Simulation summary

| Formula | Case | Functional | Remark | Result |
|---|---|---|---|---|
| (101) face of α-cristobalite (SiO₂) bearing 4.9 single silanols (≡Si–OH) per square nanometre | reaction O-InMe(dmp)* + NH3 → O-In(NH2)(dmp)* + CH4 (co-reactant's ligand exchange; following O-H* + InMe2(dmp) → O-InMe(dmp)* + CH4; the grafted In is bonded to one O of the surface; dmp = 3-dimethylaminopropyl), 1.63 nm² cell | r2SCAN+rVV10 | not checked against measurements | adsorption energy before reaction (negative if bound) -0.73 eV; reaction energy (from the separated reactants to the separated products, at the best site found) -0.66 eV |
| monoclinic HfO₂ (-111) surface after fluorination (18.3 × 10¹⁴ F atoms/cm²) | surface F atom (bonded to Hf, and to B of the adsorbate; 0.5 Å below the adsorbate-free surface's top heavy atom) beside intact adsorbed BF3, coverage 0.76 per nm² | HSE06 ΔSCF on r2SCAN+rVV10 geometries | its lab check passed, but had no case like this; the surface is metastable, as it has a lower form; a bond of the surface opens | core-level F 1s binding energy (from the vacuum level of the adsorbate-free surface, calibrated to one measured line) 693.27 eV |